Calculated properties

| compound | space group | system | theory | result |
|---|---|---|---|---|
| Cu2OSe | C2 | - | GGA-PBEsol | density of states N(E) averaged over approximately EF ± 0.4 eV 0.400 states/eV per atom |
| CuZnMg2O4 | P-6m2 | periodic 2/2 multilayer | SevenNet-0 (machine-learned potential) | volume 11.4 Å³/atom |